At the HSE level, a vanadium substitutional on Ga in GaInO4Zn [R3m] (remark: this method missed its lab check on levels) shows a zero phonon line (electron capture at charge +2) of 1.83 eV, a relaxation energy (electron capture at charge +2) of 0.98 eV, a mean phonon energy (electron capture at charge +2) of 89 meV, a lower bound on the Huang Rhys factor (electron capture at charge +2) of 11.0, a classical barrier to nonradiative capture (electron capture at charge +2) of 0.19 eV and an emission peak if radiative (electron capture at charge +2) of 0.86 eV.
According to HSE, Y on a lattice site (YC) in C [Fd-3m] (remark: not converged with the cell's size; not checked against measurements) has a zero phonon line (electron capture at charge 0) of 2.94 eV, a relaxation energy (electron capture at charge 0) of 0.35 eV, a mean phonon energy (electron capture at charge 0) of 71 meV, a lower bound on the Huang Rhys factor (electron capture at charge 0) of 5.0, a classical barrier to nonradiative capture (electron capture at charge 0) of 4.72 eV and an emission peak if radiative (electron capture at charge 0) of 2.58 eV.
According to HSE, a Pb substitutional on Ta (PbTa) in B-O5Ta2 [C2/c] (remark: not checked against measurements) has a zero phonon line (electron capture at charge 0) of 3.81 eV, a relaxation energy (electron capture at charge 0) of 1.50 eV, a mean phonon energy (electron capture at charge 0) of 49 meV, a lower bound on the Huang Rhys factor (electron capture at charge 0) of 30.8, a classical barrier to nonradiative capture (electron capture at charge 0) of 0.89 eV and an emission peak if radiative (electron capture at charge 0) of 2.31 eV.
At the HSE level, Li on Mg's site in MgAl2O4 spinel [Fd-3m] (remark: a lower state may be missing; not checked against measurements) shows a zero phonon line (electron capture at charge 0) of 6.23 eV, a relaxation energy (electron capture at charge 0) of 1.55 eV, a mean phonon energy (electron capture at charge 0) of 77 meV, a lower bound on the Huang Rhys factor (electron capture at charge 0) of 20.2, a classical barrier to nonradiative capture (electron capture at charge 0) of 3.55 eV and an emission peak if radiative (electron capture at charge 0) of 4.68 eV.
According to HSE, a Cu interstitial (Cu_i) in hexagonal La2O3 (remark: a lower state may be missing; this method missed its lab check on levels) has a zero phonon line (electron capture at charge +2) of 3.94 eV, a relaxation energy (electron capture at charge +2) of 1.91 eV, a mean phonon energy (electron capture at charge +2) of 43 meV, a classical barrier to nonradiative capture (electron capture at charge +2) of 0.54 eV, an emission peak if radiative (electron capture at charge +2) of 2.03 eV and an emission width at 300 K (electron capture at charge +2) of 0.82 eV.
According to DD-RSH-CAM, C on O's site in HfSiO4 [I41/amd] has a zero phonon line (hole capture at charge -1) of 4.74 eV, a relaxation energy (hole capture at charge -1) of 1.16 eV, a mean phonon energy (hole capture at charge -1) of 74 meV, a lower bound on the Huang Rhys factor (hole capture at charge -1) of 15.7, a classical barrier to nonradiative capture (hole capture at charge -1) of 2.75 eV and an emission peak if radiative (hole capture at charge -1) of 3.58 eV.
According to HSE, a Ce substitutional on Si (CeSi) in sinoite (N2OSi2) (remark: not checked against measurements) has a zero phonon line (hole capture at charge -1) of 3.41 eV, a relaxation energy (hole capture at charge -1) of 1.02 eV, a mean phonon energy (hole capture at charge -1) of 85 meV, a lower bound on the Huang Rhys factor (hole capture at charge -1) of 12.1, a classical barrier to nonradiative capture (hole capture at charge -1) of 1.39 eV and an emission peak if radiative (hole capture at charge -1) of 2.39 eV.
According to HSE, an Y substitutional on Hf (YHf) in ordered Hf0.5Zr0.5O2 [Cmmm] (remark: a lower state may be missing; a charge may not be stable; not checked against measurements) has a zero phonon line (electron capture at charge 0) of 4.98 eV, a relaxation energy (electron capture at charge 0) of 1.42 eV, a mean phonon energy (electron capture at charge 0) of 49 meV, a lower bound on the Huang Rhys factor (electron capture at charge 0) of 28.7, a classical barrier to nonradiative capture (electron capture at charge 0) of 2.23 eV and an emission peak if radiative (electron capture at charge 0) of 3.56 eV.
At the r²SCAN with HSE06 band edges level, a Bi substitutional on Zr (BiZr) in tetragonal O2Zr (remark: this method missed its lab check on levels) shows a zero phonon line (electron capture at charge +1) of 3.43 eV, a relaxation energy (electron capture at charge +1) of 0.99 eV, a mean phonon energy (electron capture at charge +1) of 75 meV, a lower bound on the Huang Rhys factor (electron capture at charge +1) of 13.2, a classical barrier to nonradiative capture (electron capture at charge +1) of 1.51 eV and an emission width at 300 K (electron capture at charge +1) of 0.67 eV.
At the HSE level, a Ta substitutional on Ga (TaGa) in zinc-blende AsGa [F-43m] shows a zero phonon line (electron capture at charge +1) of 0.80 eV, a relaxation energy (electron capture at charge +1) of 0.11 eV, a mean phonon energy (electron capture at charge +1) of 26 meV, a lower bound on the Huang Rhys factor (electron capture at charge +1) of 4.2, a classical barrier to nonradiative capture (electron capture at charge +1) of 1.09 eV and an emission peak if radiative (electron capture at charge +1) of 0.69 eV.
According to r²SCAN with HSE06 band edges, an Ag substitutional on Y (AgY) in cubic O3Y2 [Ia-3] (site 8a, first coordination shell 6 × O, average site–O distance 2.28 Å) has a zero phonon line (electron capture at charge -1) of 3.00 eV, a relaxation energy (electron capture at charge -1) of 1.14 eV, a mean phonon energy (electron capture at charge -1) of 52 meV, a lower bound on the Huang Rhys factor (electron capture at charge -1) of 21.8, a classical barrier to nonradiative capture (electron capture at charge -1) of 0.76 eV and an emission width at 300 K (electron capture at charge -1) of 0.66 eV.
According to HSE, Ba on W's site in 2H-WS2 [P63/mmc] (remark: not converged with the cell's size) has a zero phonon line (hole capture at charge -2) of 1.17 eV.
According to DD-RSH-CAM, a Ru interstitial (Ru_i) in o-HfO2 [Pca21] (remark: a lower state may be missing; a charge may not be stable; this method missed its lab check on levels) has a zero phonon line (hole capture at charge +1) of 4.41 eV, a relaxation energy (hole capture at charge +1) of 1.98 eV, a mean phonon energy (hole capture at charge +1) of 50 meV, a lower bound on the Huang Rhys factor (hole capture at charge +1) of 39.4, a classical barrier to nonradiative capture (hole capture at charge +1) of 0.75 eV and an emission peak if radiative (hole capture at charge +1) of 2.44 eV.
At the r²SCAN+rVV10 with HSE06 band edges level, interstitial Mo in In4AsP3 [P-43m] (an ordered alloy) (remark: a lower state may be missing; a charge may not be stable) shows a zero phonon line (hole capture at charge +1) of 0.76 eV, a relaxation energy (hole capture at charge +1) of 0.15 eV, a mean phonon energy (hole capture at charge +1) of 19 meV, a lower bound on the Huang Rhys factor (hole capture at charge +1) of 8.1, a classical barrier to nonradiative capture (hole capture at charge +1) of 0.59 eV and an emission width at 300 K (hole capture at charge +1) of 0.22 eV.
At the r²SCAN+rVV10 with HSE06 band edges level, a C substitutional on Te (CTe) in alpha-Bi2Te3 (6c site, 3 Bi and 2 Te neighbors at an average distance of 3.36 Å) (remark: this method missed its lab check on levels) shows a zero phonon line (hole capture at charge -2) of 0.42 eV, a relaxation energy (hole capture at charge -2) of 0.26 eV, a mean phonon energy (hole capture at charge -2) of 15 meV, a lower bound on the Huang Rhys factor (hole capture at charge -2) of 18.0 and a classical barrier to nonradiative capture (hole capture at charge -2) of 0.03 eV.
According to r²SCAN with HSE06 band edges, interstitial Co in zinc-blende GaP [F-43m] (remark: a lower state may be missing) has a zero phonon line (hole capture at charge 0) of 1.39 eV, a relaxation energy (hole capture at charge 0) of 0.39 eV and an emission width at 300 K (hole capture at charge 0) of 0.34 eV.
According to r²SCAN with HSE06 band edges, a Cu interstitial (Cu_i) in rutile F2Mg [P42/mnm] (remark: a lower state may be missing; an unsure finite-size correction) has a zero phonon line (electron capture at charge +2) of 6.08 eV, a relaxation energy (electron capture at charge +2) of 2.02 eV, a mean phonon energy (electron capture at charge +2) of 59 meV, a lower bound on the Huang Rhys factor (electron capture at charge +2) of 34.0, a classical barrier to nonradiative capture (electron capture at charge +2) of 2.05 eV and an emission width at 300 K (electron capture at charge +2) of 0.90 eV.
At the DD-RSH-CAM level, a Ti interstitial (Ti_i) in bixbyite In2O3 (remark: a lower state may be missing; this method missed its lab check on levels) shows a zero phonon line (hole capture at charge +3) of 2.72 eV, a relaxation energy (hole capture at charge +3) of 1.40 eV, a mean phonon energy (hole capture at charge +3) of 64 meV, a lower bound on the Huang Rhys factor (hole capture at charge +3) of 21.9, a classical barrier to nonradiative capture (hole capture at charge +3) of 0.31 eV and an emission peak if radiative (hole capture at charge +3) of 1.32 eV.
At the r²SCAN with HSE06 band edges + a polaron self-interaction correction level, Zr on Li's site in ferroelectric LiTaO3 [R3c] (remark: a charge may not be stable) shows a zero phonon line (hole capture at charge +2) of 4.74 eV, a relaxation energy (hole capture at charge +2) of 1.02 eV, a mean phonon energy (hole capture at charge +2) of 69 meV, a lower bound on the Huang Rhys factor (hole capture at charge +2) of 14.8, a classical barrier to nonradiative capture (hole capture at charge +2) of 3.37 eV and an emission width at 300 K (hole capture at charge +2) of 0.67 eV.
According to HSE, a Ru substitutional on Al (RuAl) in CuAu-ordered Ga0.5Al0.5As [P-4m2] (ordered alloy) has a zero phonon line (electron capture at charge +1) of 1.03 eV, a relaxation energy (electron capture at charge +1) of 0.21 eV, a mean phonon energy (electron capture at charge +1) of 24 meV, a lower bound on the Huang Rhys factor (electron capture at charge +1) of 8.7, a classical barrier to nonradiative capture (electron capture at charge +1) of 0.80 eV and an emission peak if radiative (electron capture at charge +1) of 0.82 eV.
At the r²SCAN with HSE06 band edges level, a Ti interstitial (Ti_i) in α-N4Si3 [P31c] (remark: a lower state may be missing) shows a zero phonon line (hole capture at charge +1) of 3.67 eV, a relaxation energy (hole capture at charge +1) of 0.63 eV, a mean phonon energy (hole capture at charge +1) of 85 meV, a lower bound on the Huang Rhys factor (hole capture at charge +1) of 7.4, a classical barrier to nonradiative capture (hole capture at charge +1) of 3.70 eV and an emission width at 300 K (hole capture at charge +1) of 0.56 eV.
According to DD-RSH-CAM, a Zr substitutional on Al (ZrAl) in Al7BN8 [Cm] (ordered alloy, Wyckoff position 4b, coordinated by 4 N at an average distance of 1.90 Å) (remark: this method missed its lab check on levels) has a zero phonon line (hole capture at charge 0) of 4.24 eV, a relaxation energy (hole capture at charge 0) of 0.96 eV, a mean phonon energy (hole capture at charge 0) of 87 meV, a lower bound on the Huang Rhys factor (hole capture at charge 0) of 11.1, a classical barrier to nonradiative capture (hole capture at charge 0) of 2.79 eV and an emission peak if radiative (hole capture at charge 0) of 3.28 eV.
According to r²SCAN+rVV10 with HSE06 band edges, interstitial N in wurtzite CdS [P63mc] (remark: a lower state may be missing) has a zero phonon line (hole capture at charge 0) of 1.36 eV, a relaxation energy (hole capture at charge 0) of 0.71 eV, a mean phonon energy (hole capture at charge 0) of 50 meV, a classical barrier to nonradiative capture (hole capture at charge 0) of 0.15 eV and an emission width at 300 K (hole capture at charge 0) of 0.51 eV.
At the DD-RSH-CAM level, an Ag substitutional on Zn (AgZn) in wurtzite OZn (remark: this method missed its lab check on levels) shows a zero phonon line (electron capture at charge 0) of 1.93 eV, a relaxation energy (electron capture at charge 0) of 0.90 eV, a mean phonon energy (electron capture at charge 0) of 63 meV, a lower bound on the Huang Rhys factor (electron capture at charge 0) of 14.3, a classical barrier to nonradiative capture (electron capture at charge 0) of 0.30 eV and an emission peak if radiative (electron capture at charge 0) of 1.03 eV.